Simulation summary

Compound, Space group, Theory, Average of the 9 shortest interatomic distances from the Gd site [angstrom]
GdC2, C2/m, GGA-PBEsol, 2.632